formula; system; functional; remark; defect level above the Si0.75Ge0.25 VBM for a change of charge from 0 to -1 with atoms frozen in the initial-state geometry [eV]; ionic relaxation energy in charge state -1 after a vertical transition from charge state 0 [eV]; defect level above the Si0.75Ge0.25 VBM for a change of charge from -1 to 0 with atoms frozen in the initial-state geometry [eV]; ionic relaxation energy in charge state 0 after a vertical transition from charge state -1 [eV]; mass-weighted atomic displacement on charge capture or emission, ΔQ (0/-1) [amu^½ Å]
N on Si's site near the interface of pseudomorphic Si0.75Ge0.25 on Si(001); 0.3 Å into the Si from interface 1, at a site bonded to 4 Si; DFT-HSE06; "one site in one model; this method missed its lab check"; 0.80; 0.19; 0.32; 0.29; 2.2